Computed values

Task: estimate the ωB97M-V//r²SCAN+rVV10 result for Ta(NMe2)5 adsorbed on bare α-Al2O3(0001) (coverage 0.73 per nm², reacted: split into TaC8H24N4 (on Al and O) and C2H6N (on Al), 1 Ta-N bond opened) (remark: not checked against measurements; other products may be lower).
Answer: reactive adsorption energy from the gas (negative if exothermic) -4.39 eV

Task: estimate the ωB97M(2)//PBE0-D3(BJ) result for the gas-phase reaction SbH2(NiPr2) → SbH + HNiPr2 (remark: not checked against measurements; the products need a change of spin).
Answer: activation enthalpy at 298 K (one step) 161.1 kJ/mol